When a nanosheet of niobium telluride NbTe$_3$ in Cmcm (1L nanosheet) is calculated with mBEEF, the calculated band-gap energy is 0.00 eV.

When a neutral missing oxygen atom (v$_{\mathrm{O}}$) (next to 1 Mg, 2 Sn and 1 Zn) in magnesium zinc tin oxide MgZn$_3$Sn$_2$O$_8$ in C2/m (28-atom simulation cell, with respect to the elemental phases) is calculated with optB88-vdW (remark: doubtful: it includes the strain energy of another functional's geometry), the defect formation energy is 4.65 eV.

We ran DFT (LDA) on a nanosheet of Janus SnSSe in P3m1 (3 layers thick) and found that its electron effective mass m* is 0.33 m_e.

When a thin (100)-oriented layer of intermetallic MgLa$_2$Ga$_2$ (about 8 Å thick, orientation given in the ordered crystal's axes, with aluminum in place of the outermost gallium) is calculated with hybrid DFT (HSE06), the vacuum work function is 2.99 eV.